DFT results

According to PBEsol, with HSE06's band energies, scheelite-type BaMoO4 (carriers: electrons) has a thermopower magnitude at an electron density of 10¹⁸ cm⁻³ from the same model of 660 μV K⁻¹ and a conduction-band density-of-states mass from the HSE06 band structure of 4.24 m_e.